First-principles data

* Ca$_{3}$MgSn [Cmcm, #63]: DFT (r2SCAN) optical dielectric constant (real part, 633 nm) -3.2, imaginary dielectric function ε$_{2}$(633 nm) 17